{"compound": "ZrSiO4", "space_group": "I41/amd", "system": "Sb substituting for Si, 1 in 6", "method": "r2SCAN", "substitution energy E_sub [eV]": 8.51}
{"compound": "Ag3SF2", "space_group": "Immm", "system": "(010) surface, 7.3 Å film", "method": "r2SCAN", "surface energy [J/m²]": 0.42}
{"compound": "HfZrTaTe6", "space_group": "Cm", "method": "LDA", "average DOS within approximately ±0.4 eV of the Fermi level [states/eV per atom]": 0.486}
{"compound": "Au8Ag3", "system": "thin (100)-oriented layer, about 13 Å thick ({510} on the underlying cubic axes), with Hg for the outermost Au", "method": "TM", "average DOS within approximately ±0.2 eV of the Fermi level [states/eV per atom]": 0.265}
{"compound": "NbW7", "space_group": "P4/mmm, no. 123", "system": "Hf_Nb, 1 in 4", "method": "r2SCAN+rVV10", "substitution energy E_sub [eV]": 0.27}
{"compound": "HgZn3S4", "space_group": "P3m1", "system": "(11-20) surface, 3.9 Å film", "method": "HISS", "remark": "doubtful: it includes the strain energy of another functional's geometry", "surface energy [J/m²]": 0.29}
{"compound": "La6CoTe2", "space_group": "P31m, no. 157", "system": "V_La^{×} (14-fold site), 27-atom cell, from the pure elements", "method": "HSE06", "remark": "doubtful: it includes the strain energy of another functional's geometry", "formation energy [eV]": 1.45}
{"compound": "PbSbO2I", "space_group": "Cmcm, no. 63", "method": "PBEsol", "Debye temperature ΘD from the average sound velocity [K]": 217.3}
{"compound": "Pt3AuZn4", "space_group": "P4/mmm, no. 123", "system": "(110) surface, 10.1 Å film", "method": "WC", "remark": "doubtful", "average DOS within approximately ±0.2 eV of the Fermi level [states/eV per atom]": 0.377}
{"compound": "NiSb2", "space_group": "Pa-3, no. 205", "system": "(001) surface, 6.2 Å film", "method": "HSE06", "average DOS within approximately ±0.2 eV of the Fermi level [states/eV per atom]": 0.184}
{"compound": "AuCu5", "space_group": "P-62m, no. 189", "system": "(10-10) surface, 15.6 Å film", "method": "HSE06", "theoretical E_gap [eV]": 0.00}
{"compound": "tetragonal GeP", "system": "(110) surface, 7.5 Å film", "method": "HSE06", "average DOS within approximately ±0.2 eV of the Fermi level [states/eV per atom]": 0.311}
{"compound": "HfTa4C5", "space_group": "I4/m, no. 87", "system": "(001) surface, 6.7 Å film", "method": "r2SCAN", "surface energy [J/m²]": 1.68}
{"compound": "K2S2O5", "space_group": "P21/m", "system": "(010) surface, 9.2 Å film", "method": "vdW-DF2", "theoretical E_gap [eV]": 3.12}
{"compound": "ZnHg7Se4Te4", "space_group": "P3m1", "method": "MS1", "remark": "doubtful: it includes the strain energy of another functional's geometry", "alloy formation enthalpy from the P3m1 parent compounds Zn2SeTe and Hg2SeTe [meV atom⁻¹]": 6.778}
{"compound": "Bi2SSe2", "space_group": "C2/m, no. 12", "system": "Ge_Bi, 1 in 14", "method": "r2SCAN", "lattice parameter a [Å]": 7.130, "cell length b [Å]": 12.53, "c [Å]": 4.057, "mean distance between the dopant and its 6 nearest neighbours [Å]": 2.712, "relative change in volume per atom [%]": -1.142}